| Crystal | Space group | System | Method | Remark | Result |
|---|---|---|---|---|---|
| PdAs2 | Pa-3 | - | r2SCAN meta-GGA | - | ΔEf -0.34 eV atom⁻¹ |
| Ca3SF3 | R-3 | - | r2SCAN meta-GGA | without LO-TO splitting | highest Γ-point phonon frequency 323 cm^-1 |
| defect stannite ZnGa2Se4 | - | at 300 kelvin | r2SCAN meta-GGA | - | lattice thermal conductivity 9.4 W m⁻¹ K⁻¹; isotopically pure κph 9.7 W m⁻¹ K⁻¹; lattice thermal conductivity κL for 100 nm grains 4.8 W m⁻¹ K⁻¹; thermal diffusivity of the lattice 5.7 mm²/s; CV 1.63 MJ/(m³ K); heat-capacity-weighted anharmonic linewidth (% of frequency) 0.72 |
| In4SiS4 | No. 9 | - | r2SCAN meta-GGA | signs depend on the cell's orientation | d33 (SHG) 35.6 pm/V; d11 (SHG) 26.7 pm/V; d32 (SHG) -8.90 pm/V; d31 (SHG) -8.47 pm/V; d13 (SHG) 8.00 pm/V; d12 (SHG) -2.98 pm/V |